First-principles data

gaseous BaI2⁺, doublet, rearranged, cation of: barium diiodide; ωB97X-D3(BJ); net Hirshfeld charge on the Ba atom: 1.10 e; Hirshfeld net atomic charge on each iodine: -0.05 e; Hirshfeld spin population ρ_spin(Ba): 0.02; Hirshfeld N_α − N_β for each I atom: 0.49